Calculated properties

bare W(110) vs. a-SiO2 (4.1 OH/nm²), initial uptake of bis(cyclopentadienyl)dimethylhafnium after the inhibitor 3-hexyne (100 Pa; a full layer wherever it stays), partial pressure of the precursor: 10 Pa / transition-state theory on r²SCAN+rVV10 (no better than guessing on published processes) (remark: this method missed its lab check on sticking probabilities; first steps on ideal surfaces, not a film's selectivity; one patch of a glass that a learned potential made; the slab has a lower form; this approach missed its lab check on selectivity; uptake on W(110) may be too low) / log10 of the uptake rate ratio of W(110) to SiO2 at 150 °C: -36.6 / log10 of the uptake rate ratio of W(110) to SiO2 at 250 °C: -31.1 / log10 of the uptake rate ratio of W(110) to SiO2 at 350 °C: -27.4